First-principles data

rock salt LaN by AM05 → longitudinal acoustic velocity (polycrystalline average) 5.583 km/s, S-wave velocity of the polycrystalline material 3.117 km/s, elastic-constant Debye temperature TD 393.4 K; vs expt.: Debye temperature = 300 K (B1, calorimetric, computed per mole of metal atoms only, low-temperature specific heat)
SrB6 [Pm-3m] by MACE-MPA-0 (machine-learned potential) → longitudinal acoustic velocity (polycrystalline average) 9.003 km/s, S-wave velocity of the polycrystalline material 5.119 km/s, elastic-constant Debye temperature TD 775.5 K; vs expt.: Debye temperature = 889 K
cubic SrTiO₃ [Pm3̄m, no. 221] by PET-OMat-S (machine-learned potential) → longitudinal acoustic velocity (polycrystalline average) 7.925 km/s, S-wave velocity of the polycrystalline material 4.650 km/s, elastic-constant Debye temperature TD 665.6 K; vs expt.: longitudinal speed of sound = 8.029 km/s (perovskite, 298 K, Hill average of single-crystal elastic constants, ultrasonic pulse), transverse speed of sound = 4.778 km/s (perovskite, 298 K, Hill average of single-crystal elastic constants, ultrasonic pulse), Debye temperature = 490 K
B1-MoN [Fm3̄m, no. 225] by PET-OMat-S (machine-learned potential) (remark: doubtful: the cell is unstable against strain in DFT) → longitudinal acoustic velocity (polycrystalline average) 6.561 km/s, S-wave velocity of the polycrystalline material 2.657 km/s, elastic-constant Debye temperature TD 412.8 K
SrLa [P6̄m2, no. 187] by AM05 → longitudinal acoustic velocity (polycrystalline average) 2.834 km/s, S-wave velocity of the polycrystalline material 1.513 km/s, elastic-constant Debye temperature TD 144.8 K
WTaFe₂ [Fm3̄m, no. 225] by SevenNet-l3i5 (machine-learned potential) → longitudinal acoustic velocity (polycrystalline average) 4.303 km/s, S-wave velocity of the polycrystalline material 1.411 km/s, elastic-constant Debye temperature TD 198.3 K
Zr₃NbC₄ [Pm3̄m, no. 221] by PET-OMat-S (machine-learned potential) → longitudinal acoustic velocity (polycrystalline average) 8.150 km/s, S-wave velocity of the polycrystalline material 4.943 km/s, elastic-constant Debye temperature TD 699.1 K
BC8 C by GGA-PBEsol → longitudinal acoustic velocity (polycrystalline average) 17.59 km/s, S-wave velocity of the polycrystalline material 12.14 km/s, elastic-constant Debye temperature TD 2226 K; vs expt.: C (diamond): Debye temperature = 2230 K (low temperature limit); C (diamond, Fd-3m): longitudinal speed of sound = 18200 m/s (natural diamond), transverse speed of sound = 12300 m/s
GaP [F4̄3m, no. 216], cell parameters taken from InP by RPBE → longitudinal acoustic velocity (polycrystalline average) 4.333 km/s, S-wave velocity of the polycrystalline material 3.168 km/s, elastic-constant Debye temperature TD 338.2 K; vs expt.: unstrained GaP (sphalerite, F-43m): Debye temperature = 446 K
Sr2Si [Fm-3m], on the lattice of Ca2Si by GGA-PBE → longitudinal acoustic velocity (polycrystalline average) 4.682 km/s, S-wave velocity of the polycrystalline material 2.201 km/s, elastic-constant Debye temperature TD 235.7 K
ordered GaP₀.₅As₀.₅ [Pmn2₁, no. 31] by GGA-PBEsol → longitudinal acoustic velocity (polycrystalline average) 5.436 km/s, S-wave velocity of the polycrystalline material 3.173 km/s, elastic-constant Debye temperature TD 377.9 K
YOs₄P₁₂ [Im3̄, no. 204] by MACE-MPA-0 (machine-learned potential) → longitudinal acoustic velocity (polycrystalline average) 6.631 km/s, S-wave velocity of the polycrystalline material 3.711 km/s, elastic-constant Debye temperature TD 492.7 K